Calculated properties

Calculations on Zn-site Li in Ga1 In1 O4 Zn1 (P2/m) (Ga and Zn arranged in rows, defect charge 0, total spin 1/2, approximate point group C1) with PBEsol on HSE06 geometries yield a total gallium spin population of -0.01 electrons, a total indium spin population of 0.00 electrons, a total lithium spin population of 0.00 electrons, a total oxygen spin population of 0.97 electrons and a total zinc spin population of 0.05 electrons. With DFT-HSE06, we obtain for a defect pair of a N vacancy defect and H in an interstitial position in wurtzite GaN (q = +1, S = 1/2, approximate Cs symmetry) (remark: this charge is never the stable one) a total gallium spin population of 0.52 electrons, a total hydrogen spin population of 0.16 electrons and a total nitrogen spin population of 0.32 electrons.